With r2SCAN+rVV10, we obtain for regular Si-O bond near the a-SiO2/a-InGaZnO4 interface (0.4 Å into the amorphous InGaZnO4 from interface 1, total charge 0, reaction: among the atoms of Si-O + a free H atom, a step that breaks In-O, In-O and Zn-O and forms In-O, Zn-O, Zn-O and O-H) (remark: one path at one site in one model; a more direct path may be much lower; not checked against measurements) an energy of the transition state relative to the neutral site alone and a free H atom of 0.46 eV.